Calculated properties

the reaction cyclo[C(CHC)CHCHCHCH]* → CHCHCHC(CH)CHC* on Ru(0001) precovered with 3.9 O per nm², 1.02 nm² cell
functional: harmonic transition-state theory on rev-vdW-DF2
remark: this method missed its lab check on clean surfaces' barriers; the layer rearranges into a higher form than its reference, and a lower one may exist
log10 of the forward rate coefficient in s⁻¹ at 200 °C: 1.5
log10 of the forward rate coefficient in s⁻¹ at 300 °C: 3.5
log10 of the forward rate coefficient in s⁻¹ at 400 °C: 4.9
log10 k_b(300 °C) in s⁻¹, backward reaction: 8.8